Computed values

amorphous InGaZnO₄ quenched at 3 K/ps, O atom (neighbours Ga at 1.90 Å (which has 4 O), Ga at 2.03 Å (5 O), In at 2.11 Å (4 O)), sample 1, generated by quenching, no defect introduced, smeared by 1 eV, energy axis anchored to the peak position measured for ZnO | r2SCAN with half a core hole (remark: not checked against measurements; a learned potential made the glass) | peak absorption cross section at the oxygen K edge (1st peak out of 3): 0.88 Mb | σ_abs at O K-edge peak 2 of 3: 1.45 Mb | O K-edge absorption cross section at the 3rd of 3 peaks: 1.04 Mb